Computed values

Q: What does RPBE//r2SCAN+rVV10 give for initially unpassivated RuAl(110) with oxygen adsorbed to an areal density of 12.0 atoms/nm² (1.00 nm² cell) (remark: a rebuilt layer, which a real surface needn't reach; r2SCAN+rVV10 missed its lab check on level shifts; r2SCAN+rVV10's magnetism here may be an artefact)?
A: The change in surface work function compared with the surface before modification is 0.47 eV.